Computed values

At the PBEsol on HSE06 bands+SOC level, monoclinic Sc₃InN₄ [#12] shows an orientation-averaged electron mobility at 300 K of 300.4 cm²/Vs and a directionally averaged hole mobility at 300 K of 89.72 cm²/Vs. According to hybrid DFT (HSE06), BeAg2SiS4 [I-4] has a theoretical E_g (direct) of 3.524 eV and a harmonic mean of the directional hole effective masses of 0.890 m_0. At the DFT (LDA) level, hexagonal MoSi₂C₃ [#186] shows a density of states within about 0.4 eV of the Fermi energy of 0.299 states/eV per atom. According to rMS-RPBEl, Pb4SSeTe2 [R3m] has a theoretical E_g (direct) of 1.599 eV.